When a Hf atom (in C9H24HfN3; bonded to 3 N, and to Si of the surface) of the adsorbed product of the step Si-H* + Hf(NEtMe)4 → Si-Hf(NEtMe)3* + HNEtMe on Si(100)-(2×1), with one H on each dimer atom (coverage 0.85 per nm²) is calculated with r2SCAN ΔSCF on r2SCAN+rVV10 geometries (remark: not checked against measurements; the product may have lower forms; less sure for a transition metal in a compound), the ΔBE(Hf 4f7/2) vs. Hf bonded to 4 N in Hf(NEtMe)4(g) is -0.09 eV, the initial-state part of the Hf 4f7/2 shift (relative to Hf bonded to 4 N in gaseous Hf(NEtMe)4) is 1.24 eV and the final-state (screening) part of the Hf 4f7/2 shift (relative to Hf bonded to 4 N in gaseous Hf(NEtMe)4) is -1.33 eV.

When an O atom (bonded to 2 In, 1 Ga and 1 Zn; 3.22 Å from the defect) at interstitial H (charge -1; as a hydroxyl; nearest metals Ga at 2.4 Å, In at 2.5 Å, In at 2.8 Å, In at 3.2 Å and Zn at 3.3 Å) in amorphous InGaZnO4 (cooled at 3 K/ps) is calculated with r²SCAN (remark: not checked against measurements; a learned potential made the glass; it may ionize in a larger cell; metals trap two of the electrons, and in HSE06 such forms are almost never as stable as charge +1; includes a lasting rearrangement of the glass; without the cell's charged background, about 0.2 eV higher per unit of positive charge; with the core hole its sign may differ), the initial-state O 1s core-level shift (CLS) from the mean O binding energy in the defect-free film is 0.28 eV and the initial-state O 1s core-level shift (CLS) from the same atom's binding energy in the pristine structure is 0.10 eV.

We ran RPBE ΔSCF on r2SCAN+rVV10 geometries on a Hf atom (bonded to 12 C) of intact adsorbed HfCp2Me2 on O(2×1)/Mo(110) with threefold-hollow adsorption at θ_O = 0.5 (coverage 0.89 per nm²) (remark: its lab check passed, but had no case like this; its calibration, in a metal, may not carry over; at best metastable, as a reacted form is lower; less sure for a transition metal in a compound) and found that its binding energy of the Hf 4f7/2 photoemission line (zero at the Fermi level, calibrated using one measured line) is 15.76 eV.

We ran r2SCAN-D4//ωB97X-D3(BJ) on dissociative electron capture by gaseous CoCl2Br to give CoCl2⁻ and atomic bromine (remark: not checked against measurements) and found that its thermochemical reaction threshold ΔE(0 K) is -0.49 eV.

We ran B2GP-PLYP-D3(BJ)//ωB97X-D3(BJ) on the gas-phase dissociation TiCl(NMe2) → Ti(NMe2) + Cl (remark: not checked against measurements; a ground state's spin is unsure) and found that its 0 K bond dissociation energy is 5.17 eV.

We ran rev-vdW-DF2 on an ordered monolayer of the thiol C10H5F17S (R-SH → RS* + H*, R = 1H,1H,2H,2H-perfluorodecyl, H* on a surface anion) on bare (-111)-oriented monoclinic HfO2 surface (3.44 molecules per nm², 3 per cell) (remark: this kind of calculation missed its lab check; protons moved, so the layer isn't quite the equation's product) and found that its SAM thickness (uncoated surface's top atom to molecules' top atom, H atoms excluded) is 12.8 Å.

When the reaction Ru(EtCp)(dmpd) → Ru(EtCp)* + dmpd* (Ru(EtCp)(dmpd) = (2,4-dimethylpentadienyl)(ethylcyclopentadienyl)ruthenium) at a full inhibitor layer of acetic acid (bound by AcOH → C2H3O2* + ½ H2; 5.6 per nm²), less one molecule per cell, on TiN(100) (clean surface) (1.78 nm² cell, gas at 10 Pa) is calculated with transition-state theory on optB88-vdW//r2SCAN+rVV10 (remark: not checked against measurements; a product has no bond to the surface, and might desorb; from a constrained structure, not a true saddle; with estimated vibrations), the lg(r_net / s⁻¹) per site, competing pathways excluded, T = 150 °C is -24.0, the lg(r_net / s⁻¹) per site, competing pathways excluded, T = 250 °C is -18.7 and the lg(r_net / s⁻¹) per site, competing pathways excluded, T = 350 °C is -16.0.

When the reaction [C4H9S]* + Ru(dmpd)2 → dmpd* + [C4H9S]Ru(dmpd) (Ru(dmpd)2 = bis(2,4-dimethylpentadienyl)ruthenium) at a full inhibitor layer of butanethiol (bound by BuSH → C4H9S* + ½ H2; 5.7 per nm²) on clean Ru(0001) (1.57 nm² cell, gas at 10 Pa) is calculated with transition-state theory on optB88-vdW//r2SCAN+rVV10 (remark: not checked against measurements; a surface atom is drawn up, over an unknown barrier; an inhibitor lifts off the surface, over an unknown barrier; from a constrained structure, not a true saddle; the final products' energy is unknown; with estimated vibrations), the lg(r_net / s⁻¹) per site, competing pathways excluded, T = 150 °C is -77.5, the lg(r_net / s⁻¹) per site, competing pathways excluded, T = 250 °C is -63.2 and the lg(r_net / s⁻¹) per site, competing pathways excluded, T = 350 °C is -53.5.